DFT results

the Ti$_4$InSnC$_2$ (11$\bar{2}$0) surface in P$\bar{6}$m2 (film 7.8 angstroms in thickness) was studied in r2SCAN+SOC, where its work function equals 3.56 eV.
K2TlBr3 in Immm was studied in GGA-PBEsol, where its ΔE$_f$ equals -1.53 eV/atom.
Within mBEEF, the (001) surface of CoNi in C2/m (15.1 Å film) is found to have a work function of 4.54 eV.
Within r²SCAN, Ti$_5$NbCo$_6$ in Immm is found to have a cell volume per atom of 12.9 Å^3/atom.
A Mn-on-Al substitution (site 2 of 3) in Ga$_4$Al$_3$N$_7$ in Cm (16.7% Mn substitution) was studied in HSE, where its lattice parameter a equals 13.56 Å, its b lattice parameter equals 3.172 Å, its cell length c equals 7.702 Å, its mean dopant-site bond length (CN = 4) equals 1.966 Å and its atomic volume change ΔΩ/Ω$_0$ equals 0.953 %.
Within DD-r2SCANH, Cd2SnO4 in Pbam is found to have a calculated maximum gap around the Fermi energy of 2.808 eV and a calculated energy gap between occupied and unoccupied states of 2.808 eV.
Within AM05, a neutral Li self-interstitial in LiBa$_3$Ru$_2$O$_9$ in P$\bar{3}$m1 (supercell size: 30 atoms) is found to have a D(E) averaged from about 0.4 eV below to about 0.4 eV above E$_F$ of 0.583 states/eV per atom.
Within rVV10, a nanosheet of Co$_2$TeO$_3$Cl$_2$ in P2$_1$/m (2-layer) is found to have a maximum atom-resolved spin moment of 2.469 Bohr magnetons.
Within HSE, MgLaNi2Si2 in P-3m1 is found to have a calculated E$_g$ of 0.00 eV.
SrPdRuGe$_2$ in I$\bar{4}$m2 was studied in SCAN, where its D(E) averaged from about 0.4 eV below to about 0.4 eV above E$_F$ equals 0.355 states/eV per atom.
Within LDA, the Mg$_2$Rh (110) surface in Cmcm (film 12.4 angstroms in thickness) is found to have a D(E) averaged from about 0.2 eV below to about 0.2 eV above E$_F$ of 0.410 states/eV per atom.
Within LDA, AlSiS$_3$ in P$\bar{3}$1m is found to have a conduction-band effective mass of 0.41 m_e.
Mg$_6$CoNiO$_8$ in P4/mmm was studied in PBEsol+U, where its maximum atom-resolved spin moment equals 2.681 Bohr magnetons.
Within rVV10, Ge$_2$SbTe$_3$ in P2$_1$/m is found to have a ΔE$_f$ of -0.01 eV/atom.
Within HSE, an In-on-Hg substitution (4-fold site) in Cs$_5$Hg$_{19}$ in I4/m (1 in every 19 substituted) is found to have a D(E) averaged from about 0.4 eV below to about 0.4 eV above E$_F$ of 0.385 states/eV per atom.
Within GGA-PBEsol, BaAu2P4 in Fddd is found to have a ΔE$_f$ of -0.48 eV/atom.
Within r²SCAN, an Al-on-Mg substitution in MgWRh$_6$ in P4/mmm (1 in every 4 substituted) is found to have an energy of substitution of -1.14 eV.
An In-on-Cr substitution in L12 CrPt$_3$ (1 in every 8 substituted) was studied in rVV10 (remark: doubtful: it includes the strain energy of another functional's geometry), where its energy of substitution equals -0.31 eV.
Within r²SCAN, a neutral Cr monovacancy (12-fold site) in MoCr$_2$ in P6$_3$/mmc (supercell size: 36 atoms) is found to have a mean outward relaxation of the nearest neighbours around the defect of -0.063 Å and a maximum change in position of a host atom of 0.178 Å.
A (10$\bar{1}$0)-oriented slab of MnNi$_5$ (~7 Å slab cut parallel to {11-20} of the hexagonal parent structure, with Pd occupying the outermost Ni sites) was studied in r²SCAN, where its work function equals 4.59 eV.
A Be-on-Zn substitution in zinc telluride (ZnTe) in F$\bar{4}$3m (1 in every 16 substituted) was studied in r2SCAN+D3(BJ)-ATM, where its energy of substitution equals 0.28 eV.
Ba$_3$CaRu$_4$O$_{12}$ in Amm2 was studied in GGA-PBEsol, where its ΔE$_f$ equals -1.88 eV/atom.
Within SOGGA, a Sn-on-P substitution in Cd$_2$GeSiP$_4$ in I$\bar{4}$ (1 in every 20 substituted) (remark: doubtful: the moment doesn't fit the electron count, so bands are partly filled on this k-mesh) is found to have a total spin magnetic moment of the cell of 0.749 Bohr magnetons and a maximum atom-resolved spin moment of 0.162 Bohr magnetons.
A neutral Ti monovacancy (site 1 of 2) in HfZr$_2$Ti$_2$N$_5$ in I4mm (supercell size: 50 atoms) was studied in r²SCAN, where its D(E) averaged from about 0.4 eV below to about 0.4 eV above E$_F$ equals 0.348 states/eV per atom.